Calculated properties

- ordered CdS0.5Se0.5 (Pm, #6), As dopant on a Se site (site 2 of 4), substituted fraction x = 1/8: SevenNet-0+D3(BJ) (machine-learned potential) ΔE_sub 1.6 eV
- SnSeTe (P3m1), (11-20) surface, 6.2 Å film: DFT-PBE (remark: doubtful: it includes the strain energy of another functional's geometry) surface energy σ 0.3 J m⁻²
- TaWSe4 (P-6m2, #187), As dopant on a Se site (next to 3 W), biaxial ε∥ = +0.5% on (0001), 2.78% As: rev-vdW-DF2 (remark: doubtful: the cells may differ in a second way, such as a distortion that only some of them made, so their differences needn't come from the stated change) electronic density of states near the Fermi level (within about 0.4 eV) 0.401 states/eV per atom
- ordered WS0.25Se1.75 (P3m1, #156), neutral Se-site vacancy (site 3 of 7), 36-atom cell, μi = μi(pure element): optB88-vdW (remark: doubtful: it includes the strain energy of another functional's geometry) ΔEf 2.6 eV
- (11-20) ordered Cd0.8Hg0.2S surface (R3m, #160), film thickness 8.3 Å: PBEsol+D3(BJ) calculated band gap 1.6 eV
- Ba2F2ClI (P4mm, #99): DFT-PBEsol total (electronic + ionic) dielectric constant 9
- WNbS3Te (P3m1, #156), neutral Te-site vacancy, simulation box of 24 atoms: DFT (LDA) (remark: doubtful) electronic density of states near the Fermi level (within about 0.4 eV) 0.336 states/eV per atom
- (0001) K3P surface (P6_3/mmc, #194), film thickness 15.2 Å: DFT-PBEsol E_vac − E_VBM 2.1 eV
- HfAgGa2 (P4/mmm): PBEsol+SOC electronic density of states near the Fermi level (within about 0.4 eV) 0.356 states/eV per atom
- (10-10) wurtzite BP surface, film thickness 13.9 Å: DFT-PBE E_vac − E_VBM 5.0 eV
- (11-20) Cu2SnBi surface (P-6m2, #187), film thickness 4.2 Å: MS2 work function Φ 4.5 eV
- (100) FeCoB2 surface (Pmn2_1, #31), film thickness 7.5 Å: DFT-PBEsol electronic density of states near the Fermi level (within about 0.2 eV) 0.606 states/eV per atom, near-EF spin polarization -62.48 %, highest spin magnetic moment among all atomic sites 1.940 Bohr magnetons
- CrTaN2 (Cm, #8): DFT (r2SCAN) (remark: not the ground state) calculated band gap 0.0 eV
- PtPdSi (Amm2): DFT (LDA) electronic density of states near the Fermi level (within about 0.4 eV) 0.209 states/eV per atom
- 2H-MoS2 (P63/mmc), Nb substituting for Mo, 1 in 8: GFN1-xTB (tight binding) calculated largest spacing between adjacent energy levels near the Fermi level 0.811 eV, calculated energy gap between occupied and unoccupied states 0.000 eV
- hexagonal LiI, Se dopant on an I site, substituted fraction x = 1/18: DFT-PBEsol unit-cell parameter a 4.530 Å, lattice parameter c 7.140 Å, average nearest-neighbor distance at the 4-coordinate dopant site 2.598 Å, per-atom volume change ΔV/V0 -1.470 %
- MgHg3ZnTe5 (Imm2, #44): optB88-vdW calculated band gap 0.3 eV
- ZnSb2O4 (P4_2/mbc, #135), neutral O-site vacancy (next to 1 Sb and 2 Zn), 28-atom cell, μi = μi(pure element): SCAN (remark: doubtful: it includes the strain energy of another functional's geometry) ΔEf 4.1 eV
- FeSbO4 (F222, #22): DFT-PBE calculated largest spacing between adjacent energy levels near the Fermi level 1.447 eV, calculated energy gap between occupied and unoccupied states 1.447 eV
- In4Te3 (R-3m, #166): DFT-PBEsol electronic density of states near the Fermi level (within about 0.2 eV) 0.481 states/eV per atom
- (010) ordered Sn0.5Ge0.5O2 surface (Cmmm, #65), film thickness 13.1 Å: PBE+D3 E_vac − E_VBM 7.4 eV
- (10-10) CoNi2Si6 surface (P-3m1, #164), film thickness 6.5 Å: DFT-PBE (remark: doubtful: it includes the strain energy of another functional's geometry) surface energy σ 1.6 J m⁻²
- (010) TiSi surface (Cmmm, #65), film thickness 6.2 Å: DFT (LDA) electronic density of states near the Fermi level (within about 0.2 eV) 0.807 states/eV per atom
- PtCuAl3 (P3m1), neutral Pt interstitial, 30-atom cell, from the pure elements: RPBE (remark: doubtful: it includes the strain energy of another functional's geometry) ΔEf -1.3 eV